Formula; Space group; Case; Functional; Remark; Result
Y4Ir2Pd; R-3m, no. 166; substitutional lutetium on the yttrium site (7-fold site), 1 out of 16; hybrid DFT (HSE06); -; energy of substitution -0.14 eV
Ta5GaSi2; Fmmm; Sn substituting for Ga, 1 in 4; MACE-MPA-0 (machine-learned potential); -; energy of substitution 0.91 eV
Cu2HfS2Se; C2/m, no. 12; (001) slab, 13.3 Å thick layer; DFT (r2SCAN); -; ionization potential 4.60 eV
Ni4GeSi3; Pmn21, no. 31; -; SevenNet-l3i5 (machine-learned potential); -; atomic volume 12.5 Å³/atom
ScTa2Ru; Immm, no. 71; -; PBEsol+DMFT; -; "highest long-lived on-site d-electron moment in the paramagnetic (PM) phase 0.059 Bohr magnetons; largest instantaneous d-electron local moment 1.471 Bohr magnetons; quasiparticle mass renormalisation 1.019"
Sr2Rh4PdSb3; P-4m2; neutral Sr vacancy, 30-atom cell; DFT (r2SCAN); -; "average nearest-neighbor outward relaxation at the defect site -0.019 Å; maximum host-atom displacement 0.106 Å"
Mg2Pb3S5; C2/m, no. 12; neutral sulfur-on-lead antisite defect (site 2 of 2), vs. pure elements, 40 atoms/cell; PBEsol+D3(BJ); doubtful: it includes the strain energy of another functional's geometry; formation energy E_f 2.28 eV
Pb2SSe; -; sheet; DFT-PBEsol; -; average electron effective mass 0.13 m_e
Ba2CaRuO6; Fm-3m; (110) surface, 11.7 Å film; vdW-DF2; not the ground state; "mean density of states in a window of roughly ±0.2 eV centred on E_F 0.330 states/eV per atom; spin polarization near the Fermi level 96.11 %; maximum local spin moment 1.573 Bohr magnetons"
MnFe2PdNi2; P4/mmm, no. 123; -; DFT (r2SCAN); -; "mean density of states in a window of roughly ±0.2 eV centred on E_F 0.605 states/eV per atom; spin polarization near the Fermi level -57.18 %; maximum local spin moment 3.708 Bohr magnetons"
Mn2Zr2CGe2; I4/mmm, no. 139; (100) slab, 9.5 Å thick layer; DFT-PBEsol; -; work function Φ 4.08 eV
Fr2RbGaF6; Fm-3m, no. 225; substitutional germanium on the gallium site, 1 out of 4; HISS; -; "theoretical largest eigenvalue gap in the neighborhood of the Fermi level 5.774 eV; theoretical energy of the lowest unoccupied state relative to the highest occupied state 1.881 eV; net spin magnetization integrated over the cell 1 Bohr magnetons; maximum local spin moment 0.329 Bohr magnetons"
Mn2Fe3Co2; -; (110) film, about 11 Å thick (on the ordered crystal's own axes), with Pt for the outermost Co; EV93; -; "mean density of states in a window of roughly ±0.2 eV centred on E_F 1.127 states/eV per atom; spin polarization near the Fermi level 8.72 %; maximum local spin moment 2.733 Bohr magnetons"
CdHg5STe5; Cm; neutral Hg vacancy (site 4 of 5), 36-atom cell; DFT (r2SCAN); -; "average nearest-neighbor outward relaxation at the defect site -0.283 Å; maximum host-atom displacement 0.337 Å"
Li2SrAsH; Cmcm, no. 63; (100) slab, 4.2 Å thick layer; hybrid DFT (HSE06); -; ionization potential 3.90 eV
VNiP; P-62m; Fe substituting for Ni, 1 in 9; DFT (LDA); doubtful: it includes the strain energy of another functional's geometry; energy of substitution -0.05 eV
Au8Ag; I4/mmm, no. 139; -; WC; -; theoretical band gap 0.00 eV
ScCu4P2; R-3m, no. 166; -; MACE-MPA-0 (machine-learned potential); without LO-TO splitting; highest optical phonon frequency at Γ 278 cm-1
Ba3NiO4; R-3c; Si substituting for O (next to 1 Ni), 6.25% Si; DFT-PBEsol; -; "net spin magnetization integrated over the cell 7.999 Bohr magnetons; maximum local spin moment 1.253 Bohr magnetons"
Mg3HfTi2N6; C2/m; -; TASK; doubtful; average electron effective mass 0.46 m_e
Zr2Au2In; P42/mnm, no. 136; -; DFT-PBEsol; -; heat of formation -0.60 eV per atom
Sn3PtS4Se4; Pm, no. 6; neutral oxygen in an interstitial position, cell size N_atoms = 24; HSE06+D3(BJ); -; "theoretical largest eigenvalue gap in the neighborhood of the Fermi level 1.294 eV; theoretical energy of the lowest unoccupied state relative to the highest occupied state 1.294 eV"
SnGe9; Cm, no. 8; substitutional indium on the germanium site (site 4 of 5), 1 out of 27; DFT (LDA); doubtful: it includes the strain energy of another functional's geometry; energy of substitution 0.46 eV
SrWO4; C2/c, no. 15; substitutional cadmium on the tungsten site, 1 out of 4; DFT (r2SCAN); -; "net spin magnetization integrated over the cell 4 Bohr magnetons; maximum local spin moment 0.847 Bohr magnetons"